Hg substituting for Ga in β-GaS (P63/mmc) (6.25% Hg) was studied in PBEsol+D3(BJ) (remark: doubtful), where its total magnetization of the cell equals 0.001 μ_B and its maximum site-projected spin moment equals 0.000 μ_B.
The point defect H_{i}× in GeSi2 (Imm2, no. 44) (30-site supercell, μ_Si at the Si-rich limit) was studied in SCAN (remark: doubtful: it includes the strain energy of another functional's geometry), where its formation energy equals 1.65 eV.